First-principles data

PET-OMAD-S (machine-learned potential) gives Mo2CaBaO8 (#82) a Voigt–Reuss–Hill shear modulus of 28.70 GPa, an E_VRH of 75.54 GPa, a maximum zone-centre phonon frequency ω_max of the modelled cell of 878.0 1/cm, an excess enthalpy over a mechanical mixture of I41/a BaMoO4 and I41/a CaMoO4 of 30.63 meV/atom, a Poisson's ratio νH in the Hill approximation of 0.316 and a longitudinal wave speed cL in a polycrystal of 4.761 km/s.